Calculated properties

| Compound | Symmetry | System | Functional | Result | measured |
|---|---|---|---|---|---|
| YAl5N6 | P3m1 | - | PET-OMat-S (machine-learned potential) | volume per atom 11.8 Å³ per atom | - |
| Sb4Se3Te3 | - | atomically thin sheet, biaxial in-plane strain ε = +1.5% | LDA | calculated band-gap energy 0.21 eV | - |
| famatinite-type Ga3AlAs4 | - | +3% strain along [100], no Poisson relaxation | HSE06@PBE | calculated band-gap energy 1.17 eV | Ga0.75Al0.25As (alloy, F-43m): band gap 1.81 eV (film, 300 K, direct, reflectivity) |
| Cs4As3Cl3 | Cm | +2% equibiaxial strain in (001), other strain components zero | HSE06@PBE | calculated band-gap energy 1.03 eV | - |
| MgGe2O4 | Imma | - | LDA | calculated smallest direct gap 2.193 eV | - |
| NbWS3Se | P3m1 | uniaxial strain ε = +1% along [11-20] | GFN1-xTB (tight binding) | volume per atom 17.2 Å³ per atom | - |
| HfNbCN | P4/mmm | - | r²SCAN | E_f -1.33 eV/atom | - |
| GaAlN2 | P3m1 | uniaxial strain ε = -2.25% along [11-20] | LDA | avg. transverse strain εT 0.550 % | - |
| W3Mo5 | Cmm2 | uniaxial strain ε = +2.4% along [100] | PET-OMat-S (machine-learned potential) | volume per atom 16.1 Å³ per atom | - |
| Sn4SSe2Te | Pmmm | - | rev-vdW-DF2 | volume per atom 28.9 Å³ per atom | - |
| K2Fe21C6 | Fm-3m | - | PBE | volume per atom 10.7 Å³ per atom | - |
| Nb2Re2Se7Te | Pm | -1.5% isotropic strain within the (001) plane | PBE+D3(BJ) | maximum distance from Se to its first-shell neighbors 2.598 Å; strain component in the direction normal to (001) 0.735 % | - |